{"formula": "ordered Zr0.2Ti0.8C", "sg": "I4/m, no. 87", "xc": "DFT (r2SCAN)", "density of states N(E) averaged over approximately EF ± 0.2 eV [states/eV per atom]": 0.128}
{"formula": "C6CrMoSi4", "sg": "P3m1, no. 156", "xc": "r2SCAN+SOC", "theoretical VBM–CBM gap [eV]": 0.00}